Simulation summary

thermal atomic layer deposition of ruthenium on Ru(0001) from Ru(Me-amd)2(CO)2, O2 and NH3 dosed in that order, doses: 10 Pa for 2 s then 100 Pa for 10 s then 100 Pa for 10 s, with 5 s purges, Me-amd: N,N'-dimethylacetamidinate
functional: a mean-field microkinetic model on rev-vdW-DF2 (worse than guessing on published processes)
remark: this model missed its lab check; the precursor already loosens a ligand as it lands; the model has no sink for the precursor's carbon, so any that stays limits growth; self-limited growth
net Ru atom uptake per ALD cycle at 200 °C: 2.2 atoms/nm²